At the r2SCAN level, Se-substituted In2O3 (Ia-3, 1.04% of O atoms replaced, dopant density 4.8×10²⁰ cm⁻³) (periodically repeated neutral dopants, lattice constants fixed at the undoped r2SCAN values, no SOC) (remark: not checked against measurements) shows a computed ε̄ − EV of the second-lowest in-gap impurity band of 0.67 eV, a computed bottom of the second impurity band from the bottom of the gap, referenced to the valence band maximum of 0.65 eV, a computed maximum energy of the second-lowest defect band in the gap above the VBM of 0.68 eV, an occupation fraction of the 2nd-lowest gap-state impurity band of 100 %, a fraction of the second-lowest impurity band in the gap localized on Se of 29 % and a Se neighbor projection of the second-lowest in-gap impurity band of 7 %.

According to HSE06, As on Ga's site next to B on Ga's site in zinc-blende GaAs (space group F-43m) (in its lowest form at each charge) has a lowest eigenvalue of the elastic dipole tensor in charge state 0 (positive for lattice expansion) of -11.3 eV, an intermediate eigenvalue of the elastic dipole tensor in charge state 0 (positive for lattice expansion) of -9.0 eV and an elastic dipole tensor, max. principal value (q = 0, > 0 for expansion) of 1.9 eV.

According to HSE06 ΔSCF, a C atom (bonded to 1 H at 1.11 Å and 3 Si at 1.87 to 1.93 Å; bonded to the added H; 0.9 Å into the 4H-SiC from the interface at the Si face (0001) of 4H-SiC) at interstitial H (charge +1; 2.0 Å into the 4H-SiC from the interface at the Si face (0001) of 4H-SiC) in a stack of SiO2/4H-SiC structure (polar faces) after nitridation (remark: atoms' shifts narrowly missed their lab check; one small model of the interface) has a C 1s binding energy minus its average over interior sites of the 4H-SiC without the defect of 1.15 eV.

At the HSE06 on r2SCAN geometries level, an O atom (neighbours Ga at 1.87 Å (which has 5 O), In at 2.06 Å (5 O), In at 2.13 Å (6 O); 2.66 Å from the defect) at an O vacancy holding one H (charge -1; as H on metal; the missing O was bonded to 2 Ga and 1 Zn; nearest metals Zn at 1.6 Å, Ga at 1.7 Å, Ga at 1.9 Å, Ga at 3.2 Å and Ga at 3.2 Å) in amorphous In-Ga-Zn oxide (In:Ga:Zn = 1:4:1) (remark: such values missed their lab check; a learned potential made the glass; metals trap two of the electrons, and in HSE06 such forms are almost never as stable as charge +1) shows a ¹⁷O C_Q of 4.95 MHz and a quadrupole asymmetry parameter η of 0.48.

At the HSE06 level, the Si_C-O_i complex in 4H-SiC (space group P6_3mc) (lowest formation energy configuration for each q) (remark: not checked against measurements) shows a formation energy relative to the unstrained crystal at -1.5% hydrostatic volume strain, charge -2, Fermi energy at the valence band edge of 533 meV, a formation energy relative to the unstrained crystal at +1.5% hydrostatic volume strain, charge -2, Fermi energy at the valence band edge of -523 meV, a change in defect formation energy at -2% biaxial strain in the (001) plane for charge state -2, with the Fermi level at the VBM of 978 meV, a change in defect formation energy at +2% biaxial strain in the (001) plane for charge state -2, with the Fermi level at the VBM of -1360 meV, a ΔE_form (-1% strain, uniaxial stress ∥ [100], q = -2, EF at VBM, most stable orientation) of 87 meV and a ΔE_form (+1% strain, uniaxial stress ∥ [100], q = -2, EF at VBM, most stable orientation) of -308 meV.

At the rev-vdW-DF2 level, the band of the Si-O stretch of OH bonded to Si (mixed with the motion of the slab's own bonds; bend of OH bonded to Si; the higher in wavenumber of 2 such; 6 modes per cell) at the reacting site after the step Hf-O-H* + ZrCl4 → Hf-O-ZrCl3* + HCl (earlier: HfCl4 binds at O-H and loses Cl as HCl, then H2O replaces the grafted group's Cl with OH, releasing HCl (three times)) on alpha-cristobalite SiO2 (101) surface carrying 4.9 × 10¹⁴ single silanols/cm² (simulation cell of 1.6 nm²) (remark: the product may have lower forms) shows an average bond length for the stretching mode of 1.632 Å.

According to LAK with a full core hole on r2SCAN geometries, an O atom (of a hydroxyl; neighbours Zn at 1.97 Å (which has 4 O), In at 2.14 Å (5 O), In at 2.55 Å (6 O); H at 0.974 Å; 0.97 Å from the defect) at interstitial H (charge +1; as a hydroxyl; nearest metals Zn at 2.3 Å, Ga at 2.6 Å, In at 2.6 Å, In at 2.7 Å and Ga at 2.9 Å) in amorphous In-Ga-Zn oxide (In:Ga:Zn = 2:3:1) (1 eV broadening, energy scale calibrated to ZnO's measured peak) (remark: such values missed their lab check; a learned potential made the glass) has a rising-edge energy at 0.25 Mb in the O K-edge absorption spectrum of 533.10 eV, a center of mass of the O K-edge XAS spectrum between 528 and 548 eV of 539.56 eV, an O K-edge XAS peak position (1st of 4 peaks) of 537.0 eV, an absorption peak position E_peak at the O K edge (peak 2 of 4) of 538.6 eV, a position of the 3rd of 4 oxygen K-edge X-ray absorption peaks of 543.7 eV and an O K-edge NEXAFS peak position (4th of 4) of 547.0 eV.

At the HSE06 ΔSCF level, a Ga atom (bonded to 3 N at 1.94 to 1.97 Å and 1 S at 2.27 Å; bonded to the added S; 1.5 Å into the Al0.25Ga0.75N from the interface at the N face (000-1) of Al0.25Ga0.75N) at an N dangling bond (backed by three Ga) with S in place of the N (charge 0; 0.5 Å into the Al0.25Ga0.75N from the interface at the N face (000-1) of Al0.25Ga0.75N) in a stack of Al2O3/Al0.25Ga0.75N(0001) (remark: atoms' shifts narrowly missed their lab check; one small model of the interface; the glass has partly ordered) shows a Ga 2p CLS vs. the same atom with the defect absent of 0.07 eV.